How well do first-principles methods describe TeSeO4 (Cc)?

Density. Calculations give 4.95 g/cm³ with r2SCAN+rVV10 and 4.76 g/cm³ with r2SCAN. Measurements give 4.927 g/cm³ (X-ray diffraction).